Calculated properties

Task: estimate the harmonic transition-state theory on optB88-vdW//rev-vdW-DF2 result for the reaction MoH2Cp2* → MoHCp2* + H* on Mo(110) precovered with 11.4 NH per nm² (1.75 nm² cell) (remark: the same calculation in rev-vdW-DF2 missed its lab check on clean surfaces' barriers; it may split as it lands; may be too fast, as any rise to the separated fragments isn't counted).
Answer: log10 of the forward rate constant in s⁻¹ (200 °C) -6.0, log10 of the forward rate constant in s⁻¹ (300 °C) -2.7 and log10 of the forward rate constant in s⁻¹ (400 °C) -0.4

Q: What does harmonic transition-state theory on rev-vdW-DF2 give for cyclo[CH2CH2CH2CH2CH2CH2CHCH]* → cyclo[CH2CH2CH2CHCH2CH2CHCH]* + H* on Ru(0001) (remark: this method missed its lab check on barriers)?
A: The log10 of the forward rate constant in s⁻¹ (200 °C) is 6.2, the log10 of the forward rate constant in s⁻¹ (300 °C) is 7.2, the log10 of the forward rate constant in s⁻¹ (400 °C) is 8.0, the log10 of the backward rate constant in s⁻¹ (300 °C, per site at unit coverages) is 5.7 and the log10 of the reaction probability per collision from the gas (300 °C) is 0.0.